DFT results

amorphous InGaZnO4, O atom (neighbours Ga at 1.83 Å (which has 4 O), Ga at 1.89 Å (4 O), In at 2.16 Å (6 O)), defect-free, quenched sample 5, 1 eV broadening, energy scale calibrated to ZnO's measured peak
functional: r²SCAN with a full core hole
remark: not checked against measurements; a learned potential made the glass
O K-edge absorption intensity at the top of peak 1 of 4 (as a cross section): 1.00 Mb
maximum cross-section σ_max of O K-edge absorption peak 2 of 4: 0.97 Mb
O K-edge XANES peak cross-section (peak 3 of 4): 0.85 Mb
σ_abs at the 4th of 4 O K-edge maxima: 0.34 Mb